Simulation summary

With r²SCAN, we obtain for TiMnPtIn (F-43m) (remark: doubtful) a mass density of 10.37 g cm⁻³, a mean nearest-neighbor separation of 2.779 angstrom, an a-axis length of 6.418 angstrom and a mean bond length between the In site and its 8 nearest neighbours of 2.779 angstrom.
Calculations on Rh10SnGe5 (Pm) (+3% biaxial strain in the (001) plane, other dimensions held) with HSE yield a computed band-gap energy of 0.00 eV.
With r²SCAN+rVV10, we obtain for Co4PtNi (P-6m2) a volume per atom of 11.6 A^3/atom.
Calculations on brookite (TiO2) (+2.25% shear, axes [001] and [010]) with r²SCAN yield an elastic strain energy of 1.672 meV per atom and a shearing stress of 2.204 GPa.
Calculations on Cr2S3Se (P3m1) ((0001) plane strained biaxially by +1%, remaining dimensions unchanged) with r²SCAN+D3(BJ) (remark: doubtful: the gap is so narrow that the bands may be crossed or inverted) yield a computed band-gap energy of 0.12 eV.
Calculations on Sc2RuNi (P4/mmm) with HSE yield a computed band-gap energy of 0.00 eV.
Calculations on Sr4As2ClBr (P-1) with r²SCAN yield a harmonic average of the effective mass of holes over crystal directions of 0.381 m0.
With HSE, we obtain for Ga3B3As4Bi2 (P3m1) (remark: doubtful: the step to a band edge, which was taken from another method's bands, may not hold here) a computed band-gap energy of 0.16 eV.